Computed values

vacuum-separated ZrO₂ (010) slab containing 6 cation planes and constructed from the non-centrosymmetric orthorhombic structure (space group Pca2_1), polar axis: c, supercell: 1x2, adsorbates: none by r2SCAN+rVV10 (remark: not checked against measurements) => CN_eff (cation layer 1 from the higher-E_vac side) 5.0, CN_eff (cation layer 2 from the higher-E_vac side) 6.6, CN_eff (cation layer 3 from the higher-E_vac side) 6.7, CN_eff (cation layer 4 from the higher-E_vac side) 6.6, CN_eff (cation layer 5 from the higher-E_vac side) 6.8, CN_eff (cation layer 6 from the higher-E_vac side) 5.3
Pt(111) (clean surface), O atom (in MoO2; bonded to Mo; one of 2 alike) of the adsorbed product of the step MoO2Cl* → MoO2* + Cl* (earlier: MoO2Cl2 dissociates at its bond to Cl), adsorbate coverage of 0.94 per nm² by PBEsol ΔSCF on r2SCAN+rVV10 geometries (remark: not checked against measurements; the program warned about the relaxation's electronic state; the product may have lower forms) => O 1s binding energy shift relative to O bonded to Mo in gas-phase MoO₂Cl₂ (work function of the adsorbate-free surface added) -3.39 eV
CdS [No. 186], (0001) I2 intrinsic stacking fault, in-plane biaxial strain of −2% (negative = compressive) by DFT-r2SCAN => excess volume per unit fault area, ΔV/A 0.007 Å, potential energy offset for electrons across the fault, cation-face side minus anion-face side -0.050 eV
isolated neutral Zn–Nb atom pair, lowest electronic state found, interaction energy divided by the bare nuclear Coulomb repulsion by scalar-relativistic r2SCAN (remark: not checked against measurements) => ratio of the interatomic potential to the unscreened nuclear Coulomb repulsion at 2.2 Å 2.71e-05, ratio of the interatomic potential to the unscreened nuclear Coulomb repulsion at 2.4 Å -4.29e-05, ratio of the interatomic potential to the unscreened nuclear Coulomb repulsion at 2.6 Å -8.03e-05
electron-impact ion-pair formation from gas-phase AuF₂ giving AuF⁺ and F⁻ by PBE0-D3(BJ)//ωB97X-D3(BJ) (remark: not checked against measurements) => reaction threshold energy from thermochemistry at 0 K 10.70 eV
Al(CH₃)F(ads) → Al(CH₃)(ads) + F(ads) on the Mo(110) surface by RPBE//rev-vdW-DF2 (remark: this method puts whole depositions too far uphill) => energy change of the surface reaction, each species adsorbed on its own 0.21 eV
initially bare rutile TiO2(110), after replacing 3.5 O per nm² by 2 F each, removal of one surface atom as TiF4(g), 1.15 nm² cell by rev-vdW-DF2//r2SCAN+rVV10 (remark: not checked against measurements; an upper bound; sensitive to the slab's thickness) => E_removal (easiest site found, any ligands from the surface) 3.24 eV
Rh(111) (clean surface), N atom (bonded to 2 C and Hf, and to Rh of the surface; one of 3 alike) of intact adsorbed HfCp(NMe2)3, adsorbate coverage of 1.01 per nm² by RPBE ΔSCF on r2SCAN+rVV10 geometries (remark: its lab check passed, but had no case like this) => N 1s core-electron binding energy (CEBE) from EF on a scale anchored to one measured line 398.81 eV
beta-Si₃N₄, Si-site Ta (Ta_Si), charge 0, spin 1/2, about Cs symmetry, nucleus: Si with 4 N at 1.69 to 1.74 Å, 3.04 Å from the atom with the most spin, mean of 2 alike by DD-PBE0 on HSE06 geometries (remark: the isotropic part lacks core polarization) => ²⁹Si Fermi contact term -46.2 MHz, ²⁹Si anisotropic HFCC A_aniso (A∥ = A_iso + 2A_aniso) -2.81 MHz
dimer-reconstructed Si(100)-(2×1) surface with each dimer atom capped by one Cl, etch step (*Si)SiCl3 + *Si-Cl → *Si-*Si + SiCl4(g), where the two that stay were already bonded before the step (SiCl4 leaving, with a neighbour's Cl; once the site has reacted with 2 HCl), periodic surface cell, 1.18 nm² in area by RPBE//r2SCAN+rVV10 (remark: not checked against measurements; includes the strain of a crowded layer) => reaction energy to the adsorbed products, before desorption -0.46 eV
amorphous In-Ga-Zn oxide (In:Ga:Zn = 1:3:6), Zn atom (neighbours O at 1.94, 1.95 and 1.96 Å; H at 1.75 Å; nearest metal Ga at 2.88 Å; 1.75 Å from the defect) at interstitial H (charge 0; as H on metal; nearest metals Zn at 1.7 Å, Zn at 1.7 Å, Ga at 2.8 Å, Zn at 2.8 Å and Zn at 3.1 Å) by DFT-r2SCAN (remark: a learned potential made the glass; the structure isn't a minimum in HSE06; this form is never the stable one in HSE06) => integrated s spin density within the atom's PAW sphere -0.006 electrons, p-electron spin moment of the atom within its PAW sphere 0.015 electrons, d-orbital spin population in the atom's PAW sphere 0.044 electrons
amorphous InGaZnO₄, Zn atom (neighbours O at 1.85, 1.93, 2.02 and 2.07 Å; nearest metal Ga at 2.93 Å), pristine, quenched model 4 by DFT-r2SCAN (remark: not checked against measurements; a learned potential made the glass) => initial-state Zn 1s core-level binding energy shift relative to the Zn average in the defect-free film -0.06 eV
the gas-phase dissociative electron attachment e⁻ + ReO2Cl3 → ReO2Cl2⁻ + Cl by ωB97M-V//ωB97X-D3(BJ) (remark: not checked against measurements; far from the other functionals) => reaction threshold energy from thermochemistry at 0 K -1.24 eV
gas-phase dissociative ionization e⁻ + Zr(MeCp)2Me → Zr(MeCp)Me + MeCp⁺ + 2 e⁻ by ωB97M-V//ωB97X-D3(BJ) (remark: not checked against measurements; a ground state's spin is unsure) => reaction threshold energy from thermochemistry at 0 K 12.76 eV
gaseous AlH2(tBu), name: (tert-butyl)dihydridoaluminium by CCSD(T)//ωB97X-D3(BJ) (remark: not checked against measurements) => electron affinity E(optimized neutral) − E(optimized anion) 0.41 eV, E(neutral) − E(anion) at the anion's equilibrium geometry 1.04 eV
amorphous HfO₂ with 6.7×10¹⁴ OH/cm², reaction O-H* + SiMe2(NMe2)2 → O-SiMe2(NMe2)* + HNMe2 (SiMe2(NMe2)2 = bis(dimethylamino)dimethylsilane), supercell area 1.19 nm², p_gas = 10 Pa by transition-state theory on ωB97M-V//r2SCAN+rVV10 (remark: r2SCAN+rVV10 missed its lab check on sticking probabilities; one patch of a glass that a learned potential made; other bonds change too) => log10 of net reaction events per site per second at 150 °C, disregarding competing reactions 0.8, log10 of net reaction events per site per second at 250 °C, disregarding competing reactions -0.2, log10 of net reaction events per site per second at 350 °C, disregarding competing reactions -1.0, log10 of net reaction events per site per second at 450 °C, disregarding competing reactions -1.5